Calculations on gaseous PtF5 (name: platinum pentafluoride) with CCSD(T)//ωB97X-D3(BJ) (remark: not checked against measurements) yield an AIE of 13.17 eV, a vertical electron affinity of 5.61 eV, an adiabatic electron affinity of 5.89 eV and a VDE (anion) of 6.14 eV. Calculations on gaseous dmap (name: 1-dimethylamino-2-propoxyl radical) with B2GP-PLYP-D3(BJ)//ωB97X-D3(BJ) (remark: not checked against measurements) yield an adiabatic ionization energy (AIE) including structural rearrangement of the cation of 4.17 eV.